NiFe$_{3}$ (Immm), (100) facet, 8.6 Å film by DFT-PBEsol → magnetic moment per atom 2.2 Bohr magnetons per atom
SrFeCoSi2 (I-4m2) by DFT (r2SCAN) → mean atomic volume 17 A^3/atom
chalcopyrite silver thiogallate, boron-on-gallium substitution, 12.5% B by DD-PBE0 → calculated largest eigenvalue gap in the neighborhood of the Fermi level 2.392 eV, calculated energy of the lowest unoccupied state relative to the highest occupied state 2.392 eV; vs experimental value: undoped AgGaS2 (I-42d): band gap 2.7 eV
Ni$_{9}$GeSb$_{2}$ (P4/mmm) by hybrid DFT (HSE06) → DOS near E$_{F}$ (about ±0.4 eV) 0.429 states/eV per atom
Zn$_{2}$CdMgSe$_{4}$ (I$\bar{4}$2m) by DFT (r2SCAN) → cell parameter a 5.825 Å, unit-cell parameter c 11.81 Å
purple plague (AuAl2) (Fm-3m), As substituting for Al, 1 in 16 by AM05 → DOS near E$_{F}$ (about ±0.4 eV) 0.285 states/eV per atom
ZrHfSc$_{6}$Mg$_{4}$ (I4/mmm) by r2SCAN+SOC → DOS near E$_{F}$ (about ±0.4 eV) 0.998 states/eV per atom
RuMoNb$_{2}$ (Fm$\bar{3}$m), neutral ruthenium vacancy, 32-atom cell, from the pure elements by hybrid DFT (HSE06) (remark: doubtful: it includes the strain energy of another functional's geometry) → defect formation enthalpy ΔH$_{f}$ 3.9 eV